Computed values

Within HSE06, V_O + 2 H near the a-HfO2/a-InGa3Zn2O8 interface (2.0 Å into the amorphous HfO2 from interface 1) (remark: one site in one model) is found to have a spin-only total magnetic moment of the supercell, charge state +2 of 0.00 μ_B.
Al-site Ru (Ru_Al) in AlN (charge +1) was studied in r2SCAN, where its average Bader charge of 3 N atoms 1.9 Å from the defect center equals -1.92 e, its q_Bader(N) for one atom 2.1 Å from the defect center equals -1.99 e, its q_Bader(N) for one atom 2.8 Å from the defect center equals -2.36 e, its average Bader charge of 3 Al atoms 3.0 Å from the defect center equals 2.40 e, its average Bader charge of 7 Al atoms 3.2 Å from the defect center equals 2.40 e and its q_Bader(Al) for one atom 4.8 Å from the defect center equals 2.40 e.
A surface Ti atom (bonded to H and 7 Si, and to N and Si of the adsorbate; 0.1 Å above the adsorbate-free surface's top heavy atom) beside reacted trisilylamine (split into H8NSi3 (on Si and Ti) and H (on Si and Ti)) on bare C54-phase TiSi2(001) (coverage 0.64 per nm²) was studied in PBEsol ΔSCF on r²SCAN+rVV10 geometries (remark: its lab check passed, but had no case like this; the thin slab distorts; the surface is metastable, as it has a lower form; other products may be lower), where its Ti 2p3/2 BE shift from the substrate signal equals 0.60 eV.
Within r²SCAN+rVV10, Al-doped monoclinic HfO2 (P21/c) with Al on 12.5% of cation sites and charge-compensating vacancies on 3.12% of O sites (stress-free, one quasi-random Hf28Al4O62 cell) is found to have an average low-frequency dielectric constant at constant strain of 17.2, a smallest principal static relative permittivity, strain-clamped of 14.2, an ε2^S (static, ε1^S ≤ ε2^S ≤ ε3^S, principal values) of 18.5 and a greatest principal value of the static relative permittivity tensor at zero strain change of 18.9.
gaseous GaBr3(PMe3) (name: tribromo(trimethylphosphine)gallium) was studied in ωB97M-V//ωB97X-D3(BJ) (remark: not checked against measurements), where its VIE equals 9.50 eV, its adiabatic ionisation energy equals 8.97 eV, its electron affinity (adiabatic) equals 0.92 eV and its anion vertical electron detachment energy (VEDE) equals 2.46 eV.
Within HSE06 + Boltzmann transport with a constant relaxation time, OsW2B2 in Pnnm, no. 58 (r2SCAN structure, axes c < a < b) (remark: the same calculation in r2SCAN missed its lab check on Hall coefficients for a constant mean free path; the mean Hall coefficient's sign depends on the scattering that is assumed) is found to have a weak-field ordinary Hall coefficient at 295 K with the magnetic field along the a axis of -0.949 ×10⁻¹⁰ m³/C, an ordinary low-field Hall coefficient RH for B ∥ b at 295 K (negative for electrons) of -1.68 ×10⁻¹⁰ m³/C, an initial slope dρ_H/dB of the ordinary Hall resistivity at 295 K for B ∥ c (negative if electron-like) of -1.60 ×10⁻¹⁰ m³/C and a directionally averaged low-field Hall coefficient R0 at T = 295 K of -1.41 ×10⁻¹⁰ m³/C.
Within DD-PBE0, one added water molecule (whole or as two hydroxyls) in amorphous In-Zn oxide (In:Zn = 1:2) (at a site beside a void where it rests at charge 0 as two hydroxyls, with O bonded to In at 2.12 Å, In at 2.20 Å, and O bonded to Zn at 1.99 Å, In at 2.25 Å, In at 2.33 Å) (remark: a learned potential made the glass; not checked against measurements, and a related check on crystals missed; one site in one model) is found to have an E_2OH − E_molecule of -0.18 eV.
Hf-site Cr (Cr_Hf) in ordered Hf0.5Zr0.5O2 in Cmmm, no. 65 was studied in r²SCAN with HSE06 band edges (remark: this method missed its lab check on levels), where its no-phonon line energy for electron trapping by the defect in charge state 0 equals 3.67 eV, its lattice relaxation energy for electron capture by the 0 charge state equals 0.96 eV, its mean phonon energy of the q → q − 1 electron-capture transition with q = 0 equals 78 meV, its lower bound to the Huang-Rhys S factor for electron capture at a centre in charge state 0 equals 12.3, its classical energy barrier to non-radiative electron capture by the defect in charge state 0 equals 1.92 eV and its emission FWHM at room temperature for electron capture in charge state 0 equals 0.67 eV.
the electron-induced dipolar dissociation of gaseous YOCl into Cl⁻ and YO⁺ was studied in ωB97M-V//ωB97X-D3(BJ) (remark: not checked against measurements), where its thermodynamic threshold (T = 0 K) equals 7.19 eV.
Within r²SCAN + Landauer transport, W at the (21-31) twin boundary in hcp Ru (substituting for Ru, 1.07 solute atoms per nm²) (remark: this method missed its lab check on pure metals' clean boundaries; may not be converged) is found to have a RA_doped − RA_clean of 0.024 fΩ m², a RA of 0.792 fΩ m², an average probability of electron reflection of 54.6 % and an areal Landauer conductance of 0.6895 ×10¹⁵ S/m².
Within r²SCAN+rVV10, a β-Ga2O3(-201) slab in vacuum (8 cation layers, bulk space group C2/m) (indexed on a 12.2 × 3.0 × 5.8 Å cell, bare) (remark: not checked against measurements) is found to have a mean effective coordination number CN_eff for cation plane 1 from the top surface and its counterpart from the bottom surface of 4.6, a mean effective coordination number CN_eff for cation plane 2 from the top surface and its counterpart from the bottom surface of 4.7, a mean effective coordination number CN_eff for cation plane 3 from the top surface and its counterpart from the bottom surface of 4.9 and a mean effective coordination number CN_eff for cation plane 4 from the top surface and its counterpart from the bottom surface of 4.9.
Within CCSD(T)//ωB97X-D3(BJ), gas-phase silyl group transfer between SiH3N(CH3)2 and SiH4 producing CH3N(CH3)SiH2SiH3 and H2 (remark: not checked against measurements) is found to have a Δ‡H at 298 K (singlet PES, referenced to separated reactants) of 238.9 kJ/mol.
the gas-phase dissociative electron attachment e⁻ + HfO(OH)2 → Hf(OH)2⁻ + O was studied in PBE0-D3(BJ)//ωB97X-D3(BJ) (remark: not checked against measurements), where its thermodynamic threshold (T = 0 K) equals 6.65 eV.
The O–W complex (O_i–W_Hf) in baddeleyite-type HfO2 (in its lowest form at each charge) was studied in DD-r²SCAN (remark: the supercell may bias an open shell's anisotropy; not checked against measurements), where its biaxial strain coefficient of the formation energy ((001) plane, tensile strain positive) in charge state -1, Fermi energy at the valence-band maximum equals 147 meV/% and its strain coefficient of the formation energy for uniaxial stress along [100], tension positive, charge state q = -1, EF = VBM equals 58 meV/%.
Within ωB97M-V//ωB97X-D3(BJ), gaseous Pt(PF3)2 (name: bis(trifluorophosphine)platinum) is found to have a cation energy change on optimisation from the neutral molecule's geometry of -0.70 eV and an E(anion, optimized) − E(anion, neutral geometry) of -0.37 eV.
Within r2SCAN, a Zn atom (bonded to 4 O; 3.89 Å from the defect) at an O vacancy (charge 0; the missing O was bonded to 1 In and 2 Ga; nearest metals Ga at 1.5 Å, Ga at 1.7 Å, In at 2.4 Å, In at 3.2 Å and Ga at 3.6 Å) in a-InGaZnO4 model prepared by cooling at 3 K/ps (remark: not checked against measurements; a learned potential made the glass; with the core hole its sign may differ) is found to have a Zn 1s BE shift (initial state only) vs. mean Zn BE of the defect-free film of -0.11 eV and an initial-state chemical shift of the Zn 1s XPS binding energy from the same atom's defect-free value of 0.01 eV.
Within r²SCAN with HSE06 band edges, a H interstitial defect (H_i) in ζ-Nb2O5 (in the growth that favours it most, with chemical potentials relative to the elements of -0.71 eV for H) (remark: a lower state may be missing; not checked against measurements) is found to have a formation energy in the +1 charge state with the Fermi level at the valence band maximum of -2.52 eV and a formation energy for EF in the middle of the band gap of -0.49 eV.
NiF2 on Ni-terminated δ-Ni2Si(100), axes b < a < c was studied in detailed balance with unit sticking on rev-vdW-DF2 (remark: this method missed its lab check on binding energies; a pose with a barely broken bond is lower; some starts fell apart, so it may be short-lived), where its log10 of the rate constant for desorption in s⁻¹ at 200 °C equals -13.9, its log10 of the rate constant for desorption in s⁻¹ at 300 °C equals -8.6 and its log10 of the rate constant for desorption in s⁻¹ at 400 °C equals -4.9.
Within HSE06 on r²SCAN+rVV10 geometries, tetragonal (P42/nmc) ZrO2 with La on 6.25% of the cation sites, Si on 3.12% of the cation sites and compensating vacancies on 1.56% of the O sites (stress-free, one quasi-random Zr29La2SiO63 cell) (remark: not checked against measurements) is found to have a calculated bandgap energy (counting any defect levels) of 5.61 eV.
Within r²SCAN-D4/SMD//B3LYP-D4 with 12 explicit outer waters, [Zn(H2O)6]²⁺ + C6H4N3⁻ = [Zn(C6H4N3)(H2O)5]⁺ + H2O (aqueous) (ligand, in any protonation state: benzotriazole) (remark: the same calculation in ωB97M-V/SMD missed its lab check; the method's mean absolute error on like measurements is 1.9 log units) is found to have a lg K for complex formation at 25 °C of 3.9.
Within ωB97M-V//r²SCAN+rVV10, the reaction EtOH → OEt* + H* (by O-H scission; EtOH = ethanol) on model native oxide of W: a-WO3, 4.1 OH nm⁻² (1.46 nm² cell) (remark: r2SCAN+rVV10 missed its lab check on barriers; one patch of a glass that a learned potential made) is found to have an ETS − EIS, with the adsorbed state as initial state (IS) of 1.24 eV and a saddle-point energy relative to the isolated reactants of 0.36 eV.
CHCF(ads) on Ir(111) was studied in optB88-vdW//rev-vdW-DF2 (remark: the same calculation in rev-vdW-DF2 missed its lab check), where its adsorption energy (negative values indicate binding) equals -3.59 eV and its formation energy taking CH4(g), HF(g) and H2(g) as reference states equals 2.26 eV.
A C atom (in C4H8O; bonded to H, O and C, and to Si of the surface) of reacted butanal (inserted into a surface Si-Si bond) on Si(100)-(2×1), with one OH and one H on each dimer, and every OH on the same side of the row (coverage 0.85 per nm²) was studied in r²SCAN ΔSCF on r²SCAN+rVV10 geometries (remark: not checked against measurements; other products may be lower), where its core-level C 1s binding-energy shift (relative to C bonded to H, O and C in gaseous butanal) equals -3.66 eV, its initial-state part of the C 1s shift (relative to C bonded to H, O and C in gaseous butanal) equals -0.81 eV and its final-state (screening) part of the C 1s shift (relative to C bonded to H, O and C in gaseous butanal) equals -2.85 eV.
Within transition-state theory on r²SCAN+rVV10, the reaction MoCl5 → MoCl4* + Cl* at a full inhibitor layer of butylphosphonic acid (bound by BuPO3H2 + OH* → PC4H10O3* + H2O; 5.4 per nm²) on amorphous Al2O3 with 7.2×10¹⁴ OH/cm² (1.11 nm² cell, gas at 10 Pa) (remark: not checked against measurements; from a constrained structure, not a true saddle; one patch of a glass that a learned potential made; the reference layer relaxed to a lower form; the slab has a lower form; with estimated vibrations) is found to have a log10 of the prefactor of the reaction from the adsorbed state in s⁻¹ at 400 °C of 10.3 and a log10 of the first-order rate constant for reaction of the adsorbed species, in s⁻¹, at 400 °C of -61.6.